We ran LC-ωPBE-D3(BJ)/SMD//B3LYP-D4 on silicon nitride Si-N scission by HF₂⁻ with NH₄⁺ (aqueous, cluster model Si(NHSiH₃)(OH)₂-NHSiH₃) (3 further explicit waters, etchant at 1 mol/L, its parts already together, associative path) (remark: this method missed its lab check) and found that its Gibbs free energy of the reactant complex relative to the separated reactants at 25 °C is 20.4 kJ/mol, its Gibbs free energy change at 25 °C from the separated reactants to transition state 1 (Si-F bond-forming step) is 52.3 kJ/mol, its ΔG of the first intermediate (adduct) vs. separated reactants at 25 °C is 37.4 kJ/mol, its Gibbs free energy of the second transition state (H transfer) relative to the separated reactants at 25 °C is 45.4 kJ/mol, its G_rel of intermediate 2 (adduct, 25 °C, reference: reactants at infinite separation) is 0.6 kJ/mol and its free energy of the third transition state (Si-N bond breaking) with respect to the isolated reactants at 25 °C is 14.0 kJ/mol.
When H₃O⁺-assisted hydrolysis of In(OH)₂(H₂O)–PH₂ (a cluster mimicking InP) at the In–P bond in water (2 further explicit waters, etchant at 1 mol/L, hydrolysis) is calculated with r2SCAN-D4/SMD//B3LYP-D4 (remark: this method missed its lab check; includes the metal's uptake of water; the metal may hold too few waters), the Gibbs free energy of the reactant complex relative to the separated reactants at 25 °C is -50.3 kJ/mol, the Gibbs free energy of TS1 relative to the separated reactants (3 H transfers) at 25 °C is 24.9 kJ/mol, the ΔG(separated reactants → intermediate) at 25 °C (bond intact, no new groups on the metal other than aqua ligands) is -20.1 kJ/mol, the G_rel(TS2) at 25 °C (In–P bond rupture, isolated reactants = 0) is 0.3 kJ/mol and the Gibbs free energy of the product complex relative to the separated reactants at 25 °C is -19.0 kJ/mol.
We ran ωB97M-V/SMD//B3LYP-D4 on the aqueous cleavage of the Si-H bond of Si(OH)-H on an edge of a ten-atom cage cut from silicon and capped with H, as on a (100) face (a cluster model of silicon) by water (helped by NH3) (3 further explicit waters, etchant at 1 mol/L, associative path) (remark: this method missed its lab check) and found that its Gibbs free energy of the reactant complex relative to the separated reactants at 25 °C is 18.7 kJ/mol, its G_rel of the Si–O bond-forming, H-transfer transition state TS1 (25 °C, zero at separated reactants) is 48.3 kJ/mol, its ΔG of the first intermediate (adduct) vs. separated reactants at 25 °C is 39.0 kJ/mol, its Gibbs energy of the 2nd intermediate with respect to the infinitely separated reactants at 25 °C (bond ruptured, new group attached to the centre) is 57.0 kJ/mol, its Gibbs free energy of TS3 (H transfer) relative to the separated reactants at 25 °C is 57.1 kJ/mol and its Gibbs free energy of the product complex relative to the separated reactants at 25 °C is -60.1 kJ/mol.
When Ge–O bond cleavage of the Ge(GeH₃)(OH)₂–OGeH₃ cluster (native GeOx model) by OH⁻ in water (3 further explicit waters, etchant at 1 mol/L, associative path) is calculated with ωB97M-V/SMD//B3LYP-D4 (remark: this method missed its lab check), the Gibbs free energy of the reactant complex relative to the separated reactants at 25 °C is 11.6 kJ/mol, the Gibbs free energy change at 25 °C from the separated reactants to transition state 1 (Ge-O bond-forming step) is 32.8 kJ/mol, the free energy ΔG of the reaction intermediate referenced to infinitely separated reactants (adduct, 25 °C) is 11.1 kJ/mol, the G_rel(TS2) at 25 °C (Ge–O bond rupture, isolated reactants = 0) is 30.9 kJ/mol and the Gibbs free energy of the product complex relative to the separated reactants at 25 °C is 6.8 kJ/mol.
We ran ωB97M-V/SMD//B3LYP-D4 on the wet chemical oxidation of the Si-Ge bond in SiGe (cluster model SiH₂(GeH₃)-GeH₃) by aqueous Cl₂ (3 further explicit waters, etchant at 1 mol/L, one-step oxidation) (remark: this method missed its lab check) and found that its Gibbs free energy of the reactant complex relative to the separated reactants at 25 °C is 28.9 kJ/mol, its ΔGTS vs. isolated reactants (Si–Cl + Ge–Cl formation, Si–Ge + Cl–Cl scission, T = 25 °C) is 106.9 kJ/mol and its Gibbs free energy of the product complex relative to the separated reactants at 25 °C is -317.7 kJ/mol.
When the cleavage of the Si–O bond in the oxynitride cluster model Si(NH₂)(OH)₂–OSiH₃ of silicon oxynitride by F⁻ and NH₄⁺ in water (3 further explicit waters, etchant at 1 mol/L, its parts already together, associative path) is calculated with LC-ωPBE-D3(BJ)/SMD//B3LYP-D4 (remark: this method missed its lab check), the Gibbs free energy of the reactant complex relative to the separated reactants at 25 °C is 18.1 kJ/mol, the Gibbs free energy change at 25 °C from the separated reactants to transition state 1 (Si-F bond-forming step) is 37.9 kJ/mol, the free energy ΔG of the reaction intermediate referenced to infinitely separated reactants (adduct, 25 °C) is 25.3 kJ/mol, the G_rel(TS2) at 25 °C (Si–O bond rupture, isolated reactants = 0) is 63.0 kJ/mol and the Gibbs free energy of the product complex relative to the separated reactants at 25 °C is 4.5 kJ/mol.
When the wet-etch step in which HF and H₃O⁺ in water jointly break the Ti-O bond of the TiO₂ cluster model Ti(OH)₃-OTi(OH)₃ (3 further explicit waters, etchant at 1 mol/L, its parts already together, a path on which the metal first binds the new group) is calculated with LC-ωPBE-D3(BJ)/SMD//B3LYP-D4 (remark: this method missed its lab check; includes the metal's uptake of water; the metal may hold too few waters; forms with a further bridge, which can be much lower, were left out), the Gibbs free energy of the reactant complex relative to the separated reactants at 25 °C is -35.0 kJ/mol, the G_rel of the Ti–F bond-forming, H-transfer transition state TS1 (25 °C, zero at separated reactants) is -21.7 kJ/mol, the ΔG(INT) relative to isolated reactants (bond unbroken, new metal-bound group other than H₂O, T = 25 °C) is -76.2 kJ/mol and the Gibbs free energy of the product complex relative to the separated reactants at 25 °C is -38.5 kJ/mol.
When the aqueous cleavage of the Ge-Ge bond of GeH2(GeH3)-GeH3 (a cluster model of germanium) by HF2⁻ (4 further explicit waters, etchant at 1 mol/L, direct path with no adduct) is calculated with ωB97M-V/C-PCM//B3LYP-D4 (remark: this method missed its lab check), the Gibbs free energy of the reactant complex relative to the separated reactants at 25 °C is 42.7 kJ/mol and the ΔG(separated reactants → intermediate) at 25 °C, with the bond cleaved and a new substituent on the central atom is 141.3 kJ/mol.
We ran ωB97M-V/SMD//B3LYP-D4 on Ge–Ge bond scission by NH₂O⁻ in water for the germanium model cluster GeH₂(OH)–GeH₃ (3 further explicit waters, etchant at 1 mol/L, associative path) (remark: this method missed its lab check) and found that its Gibbs free energy of the reactant complex relative to the separated reactants at 25 °C is 7.8 kJ/mol, its ΔG of the first intermediate (adduct) vs. separated reactants at 25 °C is 6.6 kJ/mol, its ΔG_TS2 (Ge-Ge breaking, T = 25 °C, relative to the free reactants) is 59.9 kJ/mol, its Gibbs energy of the 2nd intermediate with respect to the infinitely separated reactants at 25 °C (bond ruptured, new group attached to the centre) is 44.4 kJ/mol, its Gibbs free energy of TS3 (H transfer) relative to the separated reactants at 25 °C is 75.8 kJ/mol and its Gibbs free energy of the product complex relative to the separated reactants at 25 °C is 5.5 kJ/mol.
When the aqueous cleavage of the Cd-Te bond of Cd(OH)(H2O)2-TeH (a cluster model of CdTe) by HCl (3 further explicit waters, etchant at 1 mol/L, its parts already together, a path on which the metal first binds the new group) is calculated with ωB97M-V/C-PCM//B3LYP-D4 (remark: this method missed its lab check; a structure keeps a stray imaginary mode; includes the metal's uptake of water; the metal may hold too few waters), the Gibbs free energy of the reactant complex relative to the separated reactants at 25 °C is -91.6 kJ/mol, the Gibbs free energy change at 25 °C from the separated reactants to transition state 1 (Cd-Cl bond-forming step) is -84.2 kJ/mol, the ΔG(INT) relative to isolated reactants (bond unbroken, new metal-bound group other than H₂O, T = 25 °C) is -101.1 kJ/mol, the G_rel(TS2) at 25 °C (Cd–Te bond rupture, isolated reactants = 0) is -39.3 kJ/mol and the Gibbs free energy of the product complex relative to the separated reactants at 25 °C is -60.6 kJ/mol.
We ran ωB97M-V/C-PCM//B3LYP-D4 on the aqueous cleavage of the Si-H bond of Si(OH)-H on an edge of a ten-atom cage cut from silicon and capped with H, as on a (100) face (a cluster model of silicon) by F⁻ with NH4⁺ (3 further explicit waters, etchant at 1 mol/L, its parts already together, associative path) (remark: this method missed its lab check) and found that its Gibbs free energy of the reactant complex relative to the separated reactants at 25 °C is 16.2 kJ/mol, its free energy ΔG of the reaction intermediate referenced to infinitely separated reactants (adduct, 25 °C) is 31.0 kJ/mol, its Gibbs energy change from the separated reactants to transition state 2 (Si–H bond scission accompanied by hydrogen transfer) at 25 °C is 73.8 kJ/mol and its Gibbs free energy of the product complex relative to the separated reactants at 25 °C is -46.6 kJ/mol.
When HF₂⁻-induced rupture of the Si–O linkage of Si(OH)F₂-OH in aqueous medium (3 further explicit waters, etchant at 1 mol/L, associative path) is calculated with ωB97M-V/C-PCM//B3LYP-D4 (remark: this method missed its lab check), the Gibbs free energy of the reactant complex relative to the separated reactants at 25 °C is -1.6 kJ/mol, the ΔG of the first intermediate (adduct) vs. separated reactants at 25 °C is -7.7 kJ/mol, the TS2 free energy vs. free reactants (2 H transfers, 25 °C) is 20.0 kJ/mol and the Int3 adduct free energy vs. free reactants (25 °C) is 11.1 kJ/mol.
We ran LC-ωPBE-D3(BJ)/SMD//B3LYP-D4 on Si–O scission in Si(OH)₃-OH by HF(aq) (4 further explicit waters, etchant at 1 mol/L, associative path) (remark: this method missed its lab check) and found that its Gibbs free energy of the reactant complex relative to the separated reactants at 25 °C is 19.9 kJ/mol, its Gibbs free energy change at 25 °C from the separated reactants to transition state 1 (Si-F bond-forming step) is 63.4 kJ/mol, its ΔG of the first intermediate (adduct) vs. separated reactants at 25 °C is 37.0 kJ/mol, its G_rel of intermediate 2 (adduct, 25 °C, reference: reactants at infinite separation) is 23.1 kJ/mol, its free energy of the third transition state (Si-O bond breaking) with respect to the isolated reactants at 25 °C is 32.8 kJ/mol and its Gibbs free energy of the product complex relative to the separated reactants at 25 °C is 3.0 kJ/mol.
We ran ωB97M-V/SMD//B3LYP-D4 on the aqueous cleavage of the Ta-O bond of TaO(OH)2-OTaO(OH)2 (a cluster model of Ta2O5) by HF2⁻ (no further explicit waters, etchant at 1 mol/L, a path on which the metal first binds the new group) (remark: this method missed its lab check; includes the metal's uptake of water; the metal may hold too few waters; with so few waters the separated reactants lie too high, so the etchant seems too reactive; forms with a further bridge, which can be much lower, were left out) and found that its Gibbs free energy of the reactant complex relative to the separated reactants at 25 °C is 0.5 kJ/mol, its G_rel of the Ta–F bond-forming, H-transfer transition state TS1 (25 °C, zero at separated reactants) is 9.9 kJ/mol, its free energy of intermediate 1 (bond not yet cleaved, new ligand other than water bound to the metal) at 25 °C with respect to the separated reactants is -50.5 kJ/mol, its free energy of intermediate 2, with the bond unbroken and a new non-aqua ligand on the metal centre, relative to the isolated reactants at 25 °C is -115.3 kJ/mol and its Gibbs free energy of the product complex relative to the separated reactants at 25 °C is -64.3 kJ/mol.
When water-induced Si–O bond scission in aqueous SiF₃-OSiH₃ (a molecular model of SiO₂) (no further explicit waters, etchant at 1 mol/L, associative path) is calculated with LC-ωPBE-D3(BJ)/SMD//B3LYP-D4 (remark: this method missed its lab check), the Gibbs free energy of the reactant complex relative to the separated reactants at 25 °C is 16.1 kJ/mol, the Gibbs free energy change at 25 °C from the separated reactants to transition state 1 (Si-O bond-forming step) is 27.7 kJ/mol, the ΔG of the first intermediate (adduct) vs. separated reactants at 25 °C is 21.6 kJ/mol, the Gibbs free energy of the second transition state (H transfer) relative to the separated reactants at 25 °C is 109.4 kJ/mol, the G_rel of intermediate 2 (adduct, 25 °C, reference: reactants at infinite separation) is 39.1 kJ/mol and the free energy of the third transition state (Si-O bond breaking) with respect to the isolated reactants at 25 °C is 45.1 kJ/mol.
We ran PBE0-D3(BJ)/SMD//B3LYP-D4 on the aqueous cleavage of the Sn-O bond of SnF3-OSn(OH)3 (a cluster model of SnO2) by acid hydrolysis with H3O⁺ (3 further explicit waters, etchant at 1 mol/L, hydrolysis) (remark: this method missed its lab check; includes the metal's uptake of water; the metal may hold too few waters; forms with a further bridge, which can be much lower, were left out) and found that its Gibbs free energy of the reactant complex relative to the separated reactants at 25 °C is -132.4 kJ/mol, its ΔG(TS) relative to separated reactants (Sn–O bond breaking, H transfer, 25 °C) is -72.7 kJ/mol and its Gibbs free energy of the product complex relative to the separated reactants at 25 °C is -110.2 kJ/mol.